DFT results

With r2SCAN+rVV10, we obtain for the short-circuited CoAl(001)/wz-Zn0.67Mg0.33O(0001)/CoAl(001) heterostructure with each electrode terminated by its Al plane (8 cation planes, zigzag-chain ordered alloy of the minority cation, CsCl-type CoAl clamped to the film's in-plane lattice parameter, single-domain film) (remark: the same calculation in HSE06 missed its lab check; an interface reacted; sensitive to the k-mesh; carriers spilled into the film in r2SCAN+rVV10, so barriers and fields reflect a pinned band edge, not the interface) an electron SBH at the interface on the tail side of the polarization vector of -0.42 eV, a conduction-band offset from the electrode Fermi level (P toward the interface) of -0.58 eV, a hole injection barrier at the electrode from which the polarization points away of 2.56 eV and a hole Schottky barrier height with polarization pointing toward the interface of 2.73 eV.

With PBEsol with a finer k-mesh on r2SCAN+rVV10 geometries, we obtain for a shorted capacitor of wurtzite AlN (0001) between Pt(111) electrodes (8 cation planes thick, fcc Pt strained to fit the film, abrupt single-domain model, with 1/3 N added for each outermost cation at its top interface, polarized away from the top interface) (remark: the same calculation in HSE06 missed its lab check; an electrode reconstructed) an electron SBH at the interface on the tail side of the polarization vector of 2.13 eV, a conduction-band offset from the electrode Fermi level (P toward the interface) of 3.01 eV, a hole injection barrier at the electrode from which the polarization points away of 2.12 eV and a hole Schottky barrier height with polarization pointing toward the interface of 1.24 eV.

Calculations on a ferroelectric Pca2_1 ZrO2(111) film sandwiched between Ru(0001) electrodes under short-circuit conditions (6 cation planes thick, hcp Ru strained to fit the film, abrupt single-domain model, polarization counted from cubic fluorite, with 1/2 N added for each outermost cation at its top interface, polarized away from the top interface) with RPBE on r2SCAN+rVV10 geometries (remark: the same calculation in HSE06 missed its lab check) yield an electron SBH at the interface on the tail side of the polarization vector of 1.69 eV, a conduction-band offset from the electrode Fermi level (P toward the interface) of 1.67 eV, a hole injection barrier at the electrode from which the polarization points away of 2.23 eV and a hole Schottky barrier height with polarization pointing toward the interface of 2.25 eV.

Calculations on a ferroelectric Pca2_1 Hf0.5Zr0.5O2(001) film sandwiched between Ti(0001) electrodes under short-circuit conditions (film thickness 8 cation planes, ordered cation arrangement, misfit strain taken up by hcp Ti, sharp interfaces, no domain walls, P measured from cubic fluorite) with PBEsol on r2SCAN+rVV10 geometries (remark: the same calculation in HSE06 missed its lab check; the film became distorted at an interface) yield an electron SBH at the interface on the tail side of the polarization vector of 0.82 eV, a conduction-band offset from the electrode Fermi level (P toward the interface) of 0.36 eV, a hole injection barrier at the electrode from which the polarization points away of 3.19 eV and a hole Schottky barrier height with polarization pointing toward the interface of 3.65 eV.

Calculations on a ferroelectric Pca2_1 Hf0.5Zr0.5O2(001) film sandwiched between Mo(110) electrodes under short-circuit conditions (8 cation planes thick, ordered alloy, bcc Mo strained to fit the film, abrupt single-domain model, polarization counted from cubic fluorite, with Hf in place of all the outermost cations at its top interface, polarized toward the top interface) with HSE06 band edges on the r2SCAN+rVV10 line-up (remark: this method missed its lab check) yield an electron SBH at the interface on the tail side of the polarization vector of 1.98 eV, a conduction-band offset from the electrode Fermi level (P toward the interface) of 1.93 eV, a hole injection barrier at the electrode from which the polarization points away of 3.79 eV and a hole Schottky barrier height with polarization pointing toward the interface of 3.83 eV.

Calculations on a shorted capacitor of (0001)-oriented wurtzite-type GaN with (001)-oriented, SrO-terminated SrVO3 electrodes (film thickness 8 cation planes, cubic perovskite SrVO3 electrodes strained to the film, sharp interfaces, single domain) with PBEsol with a finer k-mesh on r2SCAN+rVV10 geometries (remark: the same calculation in HSE06 missed its lab check; an electrode reconstructed; sensitive to spin; carriers spilled into the film in r2SCAN+rVV10, so barriers and fields reflect a pinned band edge, not the interface; in GaN, electron barriers came out too high and hole barriers too low) yield an electron SBH at the interface on the tail side of the polarization vector of 2.20 eV, a conduction-band offset from the electrode Fermi level (P toward the interface) of -0.55 eV, a hole injection barrier at the electrode from which the polarization points away of -0.31 eV and a hole Schottky barrier height with polarization pointing toward the interface of 2.45 eV.

With HSE06 band edges on the r2SCAN+rVV10 line-up, we obtain for a zero-bias junction of FE HfO2(001) (Pca2_1) with C-terminated TiC(111) on both sides (8 cation planes thick, rock-salt TiC strained to fit the film, single domain, polarization counted from cubic fluorite) (remark: this method missed its lab check; an electrode reconstructed; an interface reacted) an electron SBH at the interface on the tail side of the polarization vector of 2.22 eV, a conduction-band offset from the electrode Fermi level (P toward the interface) of 3.41 eV, a hole injection barrier at the electrode from which the polarization points away of 4.02 eV and a hole Schottky barrier height with polarization pointing toward the interface of 2.83 eV.

With TASK on r2SCAN+rVV10 geometries, we obtain for a short-circuited capacitor of tetragonal P4mm PbTiO3 (001) between a SrO-terminated SrRuO3(001) bottom electrode and an Ag(001) top electrode (17 cation layers ending in TiO2, cubic perovskite SrRuO3 and fcc Ag coherently strained to the film, ideal abrupt interfaces, single-domain, P ↓) (remark: the same calculation in HSE06 missed its lab check; the top electrode is strained by up to 5.0%; sensitive to the k-mesh; carriers spilled into the film in r2SCAN+rVV10, so barriers and fields reflect a pinned band edge, not the interface) an electron SBH at the interface on the tail side of the polarization vector of 1.05 eV, a conduction-band offset from the electrode Fermi level (P toward the interface) of -0.39 eV, a hole injection barrier at the electrode from which the polarization points away of 1.43 eV and a hole Schottky barrier height with polarization pointing toward the interface of 2.87 eV.